First-principles data

an O vacancy near the interface between monoclinic ZrO₂(001) and amorphous SiO₂, ZrO₂ on top (distance to interface 2 = 0.6 Å, in a-SiO₂, nearest neighbors 1 × Si, 1 × Zr) was studied in HISS (remark: one site in one model; the same calculation in HSE06 missed its lab check), where its height of the 0/-1 charge-state transition level above the valence band maximum of monoclinic ZrO₂ equals 5.68 eV.